## Si1 Sn3 Zr5 (#193), neutral Sn antisite on the Si site, 36 atoms/cell
r²SCAN results
near-Fermi-level density of states (DOS, window half-width ≈ 0.4 eV): 0.543 states/eV per atom

## Hf1 O2 (#12), (100) facet, 10.3 Å thin film
LDA results
remark: doubtful: it includes the strain energy of another functional's geometry
E_surf: 1.30 J/m^2

## Fe1 Sc4 Zn3 (#123)
PBEsol results
a-axis lattice constant: 3.204 Å
lattice parameter c: 13.31 Å
D_calc: 5.247 g/cm3
average nearest-neighbour interatomic distance: 2.785 Å
smallest interatomic separation: 2.688 Å

## Ag1 S2 Y1 (#10), (100) facet, 19.4 Å thin film
HSE06 results
E_surf: 0.32 J/m^2